Computed values

## (2×2)-O/Ru(0001) (0.25 ML, hcp hollow), F atom (bonded to Ta, and to Ru of the surface) of intact adsorbed TaF5, 0.99 nm⁻² coverage
PBEsol ΔSCF on r2SCAN+rVV10 geometries results
remark: not checked against measurements
F 1s binding energy shift relative to F bonded to Ta in gas-phase TaF₅ (1.88 Å from its heavy neighbor), with the adsorbate-free surface's work function added: -2.74 eV

## free-standing θ-Al₂O₃(001) slab (C2/m) with 6 cation layers, indexed with a = 11.8 Å, b = 2.9 Å, c = 5.6 Å, (2×1) slab, each surface with 1 adsorbed NH₃ per 34 Å²
r2SCAN+rVV10 results
remark: not checked against measurements
mean cation–NH₂ bond distance for 2-fold coordinated NH₂ at the surface: 1.97 Å
mean Bader charge qB of surface NH₂ species shared by 2 metal centres: -0.80 e
mean bond length of surface oxygen with 2 cation neighbours: 1.80 Å
average Bader charge of surface O_2c: -1.59 e
mean bond length of surface oxygen with 3 cation neighbours: 1.84 Å
average Bader charge of surface O_3c: -1.66 e

## gas-phase reaction ZrCl4(SMe2) → ZrCl4 + Me2S
a collision-limit estimate on r2SCAN-D4//PBE0-D3(BJ) results
remark: not checked against measurements
upper bound on log10(k∞/s⁻¹) at 200 °C: 9.9
upper bound on log10(k∞/s⁻¹) at 300 °C: 11.2
upper bound on log10(k∞/s⁻¹) at 400 °C: 12.2

## wurtzite AlN doped with 4.17% B on the cation sites, film orientation (0001), +3% biaxial strain, Al₄₆B₂N₄₈ simulation cell, one quasi-random structure
r2SCAN+rVV10 results
average Bader charge of Al: 2.50 e
average Bader charge of B: 2.15 e
average Bader charge of N: -2.48 e

## amorphous gallium-zinc oxide (1:5 Ga:Zn), Zn atom (neighbours O at 1.94, 2.10 and 2.13 Å; H at 1.68 Å; nearest metal Zn at 2.71 Å; 1.68 Å from the defect) at interstitial H (charge -1; as H on metal; nearest metals Zn at 1.7 Å, Zn at 2.0 Å, Zn at 2.2 Å, Zn at 3.0 Å and Ga at 3.2 Å)
DFT (r2SCAN) results
remark: such values missed their lab check; a learned potential made the glass; usually not the lowest form at this charge
electric quadrupole interaction constant C_Q(⁶⁷Zn): 24.3 MHz
electric-field-gradient (EFG) asymmetry η: 0.42

## Si₂Ti (Fddd, no. 70), diffusion of interstitial H, a < b < c setting, highest TS for (001) in-plane diffusion, H coordination 2 Si + 1 Ti
DFT (r2SCAN) results
QTAIM atomic charge q(H): -0.84 e
QTAIM atomic basin volume of H: 5.1 Å^3

## wurtzite AlN doped with 16.7% Y on the cation sites, film orientation (0001), +1% biaxial strain, Al₄₀Y₈N₄₈ simulation cell, one quasi-random structure
r2SCAN+rVV10 results
cell volume normalized per cation site: 23.11 Å^3
unit-cell c/a ratio: 1.546
⟨u⟩: 0.3906
average biaxial film stress σf (compressive negative): 3.5 GPa

## rutile O₂Sn, Ga-F pair (Ga_{Sn}–F_{O}), charge 0, atom: F with 2 Sn at 2.14 to 2.16 Å, 1 Ga at 2.29 Å and 1 O at 2.59 Å, part of the defect
PBEsol ΔSCF on r2SCAN geometries results
remark: such values missed their lab check, which had only other elements
F 1s BE shift referenced to the fluorine-on-oxygen defect with charge +1: -0.77 eV

## SiO₂(101) (α-cristobalite, single SiOH: 4.9 nm⁻²), surface O atom (bonded to H and Si, and to Al of the adsorbate; donating an H bond to O; 0.1 Å below the adsorbate-free surface's top heavy atom) beside the adsorbed product of the step O-AlMe(OiPr)* + NH3 → O-Al(NH2)(OiPr)* + CH4 (earlier: AlMe2(OiPr) monomer binds at O-H and loses Me as CH4), 0.61 nm⁻² coverage
PBEsol ΔSCF on r2SCAN+rVV10 geometries results
remark: its lab check passed, but had no case like this; the product may have lower forms
EB(O 1s) (adsorbate-free surface E_vac = 0, calibrated to one experimental line): 539.86 eV
O 1s core-level shift with respect to the substrate line: 1.92 eV

## GaInO₄Zn (P2/m, no. 10), H-F pair (Hᵢ–Fᵢ), Ga and Zn ordered in rows, charge 0, C1 symmetry, local vibrational mode: the 6th highest of 6
DFT (r2SCAN) results
modal KE fraction (O neighbour, 0.97 Å from defect H): 0.66
modal KE fraction (O neighbour, 2.31 Å from defect F): 0.09
KE(defect F)/KE(mode): 0.07
mode KE fraction on one nearby Ga: 0.06
KE(defect H)/KE(mode): 0.04

## HfO₂ (Pca2₁, no. 29), C incorporated on the O sublattice (C_{O}), charge -1, spin 1/2, on the O site with 4 Hf at a mean 2.18 Å, about C1 symmetry, nucleus: O with 4 Hf at 2.12 to 2.26 Å, 2.53 Å from the atom with the most spin
r2SCAN on HSE06 geometries results
remark: the electron may be partly the host's own
CQ(¹⁷O): -1.13 MHz
Voronoi spin population of the atom: 0.067 electrons

## isolated slab with 2 metal-atom layers built from bulk ferroelectric Pca21 ZrO₂ in the (010) orientation, polar c axis, optimized in-plane lattice constants, as-cut surface areas used, unpassivated
r2SCAN+rVV10 results
remark: not checked against measurements; the film left that phase as it relaxed, and what it became depends on the search
distance between cation planes 1 and 2, counting inward from the surface (average of top and bottom faces): 2.414 Å

## elementary step Ti(NH₃)F* → TiF* + NH₃* on TiN(100) with mixed N/Ti termination
optB88-vdW//rev-vdW-DF2 results
remark: the same calculation in rev-vdW-DF2 missed its lab check
activation barrier relative to the adsorbed reactant: 0.58 eV

## gas-phase dissociative electron attachment e⁻ + SrCp2 → SrCp + Cp⁻
PBE0-D3(BJ)//ωB97X-D3(BJ) results
remark: not checked against measurements
thermodynamic energy threshold E_thr at 0 K: 1.98 eV

## XeF₂ on the bare cobalt (0001) surface, coverage 1.19 per nm², reacted: split into Xe (unbound) and 2 × F (on Co), 2 Xe-F bonds opened
r2SCAN+rVV10 results
closest bonding distance of adsorbate F to surface Co: 2.00 Å

## NiCl₂(101̄4) surface, reaction Ni* + NMe3(g) → Ni(NMe3)* at a top Ni atom (originally bonded to 5 Cl), 1.44 nm² supercell
r2SCAN+rVV10 results
remark: not checked against measurements
ΔE_uptake of the ligand: -1.29 eV

## monoclinic ZrO₂ (P21/c) alloyed with Te at 12.5% of the metal sites, zero stress, one Zr₂₈Te₄O₆₄ special quasirandom structure (SQS)
HSE06 on r2SCAN+rVV10 geometries results
remark: not checked against measurements
top of the occupied states relative to that of the polar Pca2_1 phase, anion-aligned: 0.11 eV
CBM relative to the polar Pca21 phase's CBM, anion-aligned: -0.18 eV

## the reaction Ir(MeCp)(chd)* → Ir(cyclo[CH2CHCHCHCHCH])(MeCp)* + H* on Ir(111) precovered with 5.6 NH per nm², 1.61 nm² cell, chd: 1,3-cyclohexadiene
RPBE//rev-vdW-DF2 results
remark: the layer has a lower arrangement that the search missed; the search may have missed a lower arrangement of the layer
apparent activation barrier, referenced to the gas-phase reactant: 1.96 eV

## AsGa, F incorporated on the As sublattice (F_{As}), uncharged defect, fluorine relaxed away from the ideal site, effectively an interstitial with an adjacent vacancy
PBEsol (partly with r2SCAN force constants) + T-matrix and Boltzmann transport results
remark: the same calculation in r2SCAN missed its lab check
lattice contribution to the thermal conductivity at 300 K with 1 × 10¹⁷ defects per cm³: 35.9 W m-1 K-1
300 K lattice thermal conductivity at a defect density of 1E18 cm-3: 35.2 W m-1 K-1
lattice thermal conductivity at 300 K for a defect concentration of 1 × 10¹⁹ cm⁻³: 30.3 W m-1 K-1
phononic thermal conductivity at 300 K with 1 × 10²⁰ defects per cubic centimeter: 16.7 W m-1 K-1
phonon thermal conductivity at 300 K and a defect density of 1 × 10²¹ cm⁻³: 6.20 W m-1 K-1

## initially unpassivated aluminum (110) surface with oxygen adsorbed to an areal density of 4.4 atoms/nm², reaction O(g) → O(surface), 0.90 nm² supercell
rev-vdW-DF2//r2SCAN+rVV10 results
remark: r2SCAN+rVV10 missed its lab check; a rebuilt layer, which a real surface needn't reach
integral reaction energy at this coverage, averaged from zero coverage: -7.54 eV

## gaseous SnF(OH)3⁻, doublet, anion of: fluorotrihydroxotin
ωB97X-D3(BJ) results
zero-point energy: 1.115 eV
min. harmonic vib. freq.: 100 cm-1
maximum harmonic vibrational wavenumber: 3879 cm-1

## zincblende Ge₀.₅Si₀.₅ (F4̄3m, no. 216), La incorporated on the Ge sublattice (La_{Ge}), ordered model, q = -1, La relaxed off-site, interstitial–vacancy-like geometry, without phonon–carrier scattering, n_def = 1×10²⁰ cm⁻³
r2SCAN + T-matrix and Boltzmann transport results
remark: this method missed its lab check on dopants that give free carriers; the real, disordered material conducts heat much less well; rough, as an atom is too loosely held to be harmonic
thermal conductivity (lattice part, 200 K): 27.8 W m-1 K-1
thermal conductivity (lattice part, 400 K): 18.1 W m-1 K-1
thermal conductivity (lattice part, 600 K): 14.6 W m-1 K-1

## interstitial fluorine in an a-SiO₂ stack contacted on both sides by TiN(001) electrodes, with an O excess of 1.7 nm⁻², 2.0 Å from the outermost electrode layer at interface 1, areal density 8.6×10¹³ cm⁻²
LAK results
remark: one site in one model
number of electrons transferred from the defect to the electrode (Bader): -0.73
Bader charge of the F atom: -0.85 e

## bare NiSi(010), in the setting Pnma, whose b is the shortest axis, F atom (in F3S; bonded to S; one of 3 alike) of reacted SF6 (split into F3S (on Ni) and 3 × F (on Si)), coverage 0.89 per nm²
r2SCAN+rVV10 results
remark: the thin slab distorts; the surface is metastable, as it has a lower form; other products may be lower
F-S bond distance: 1.57 Å
height along the surface normal, measured from the adsorbate-free slab's topmost heavy atom: 3.0 Å